| Formula | Space group | System | Functional | Remark | Result |
|---|---|---|---|---|---|
| Ca2RuPdH6 | Fm-3m, cubic | temperature: 600, bands: hse06, doping: 21 | r2SCAN's bands fitted to HSE06's (with spin-orbit coupling) | - | bandgap of the input band structure (HSE06 with spin-orbit coupling, negative if the bands overlap) 0.57 eV |
| KCoMn2O6 | Cmcm | - | r2SCAN+U | the magnetic order is undecided | net spin moment 0.6 μB/atom |